DFT-r2SCAN predicts that CdInSbTe in R3m has a total magnetic moment per atom of 0.00 μ_B/atom. DFT-r2SCAN gives HgGaSbTe in R3m a total magnetic moment per atom of 0.00 μ_B/atom. DFT-r2SCAN predicts that Pd₆Ag₂S in Fm3̄m has a total magnetic moment per atom of 0.00 μ_B/atom. r²SCAN+rVV10 predicts that Cs₃OBr in P6₃/mmc has a total magnetic moment per atom of 0.00 μ_B/atom. DFT-r2SCAN predicts that Pb₂IrO₆ in P4₂/mnm (remark: the magnetic order is undecided) has a total magnetic moment per atom of 0.12 μ_B/atom. r²SCAN+rVV10 gives Sr₂Pd₂Sb in C2/c a total magnetic moment per atom of 0.00 μ_B/atom. DFT-r2SCAN predicts that ordered LiGaTe₀.₅Se₁.₅ in C2 has a total magnetic moment per atom of 0.00 μ_B/atom. DFT-r2SCAN predicts that MgHf3N4 in Pm-3m has a total magnetic moment per atom of 0.00 μ_B/atom. HSEsol gives LiCu₇In₈Te₁₆ in I4̄ a total magnetic moment per atom of 0.00 μ_B/atom. r²SCAN+rVV10 gives NiZrTe₂ in Cmce a total magnetic moment per atom of 0.00 μ_B/atom. DFT-r2SCAN predicts that Zr₄Co₄Ge₇ in I4/mmm has a total magnetic moment per atom of 0.00 μ_B/atom. DFT-PBEsol gives ScHf₃S₆ in C2/m a total magnetic moment per atom of 0.00 μ_B/atom. DFT-r2SCAN predicts that In₃CrO₆ in R3̄ (remark: the magnetic order is undecided) has a total magnetic moment per atom of 0.00 μ_B/atom. DFT-r2SCAN predicts that Zr₆Mn₇ in C2/m (remark: the magnetic order is undecided) has a total magnetic moment per atom of 0.53 μ_B/atom. HSE06+D3 predicts that AgCuHgGeTe₄ in I4̄ has a total magnetic moment per atom of 0.00 μ_B/atom. DFT-r2SCAN predicts that RuRh₂ in Amm2 has a total magnetic moment per atom of 0.00 μ_B/atom. OFR2 predicts that CrPt₂ in I4/mmm has a total magnetic moment per atom of 0.00 μ_B/atom. DFT-r2SCAN gives SnSi31O64 in C2 a total magnetic moment per atom of 0.00 μ_B/atom. DFT-r2SCAN gives ZnMn₄S₈ in R3̄m a total magnetic moment per atom of 0.34 μ_B/atom. DFT-r2SCAN predicts that Mg₂CoIr₅B₂ in P4/mbm has a total magnetic moment per atom of 0.00 μ_B/atom. DFT-r2SCAN predicts that SmNiP in P6₃/mmc (remark: 4f moments left out) has a total magnetic moment per atom of 0.00 μ_B/atom. DFT-r2SCAN predicts that Ni₉GaB₈ in Cmcm has a total magnetic moment per atom of 0.00 μ_B/atom. r²SCAN+rVV10 gives Ba₄BiS₂ in Cmcm (remark: the magnetic order is undecided) a total magnetic moment per atom of 0.14 μ_B/atom. DFT-r2SCAN predicts that Na3Sc2Pb3 in P63/mcm (remark: the magnetic order is undecided) has a total magnetic moment per atom of 0.06 μ_B/atom.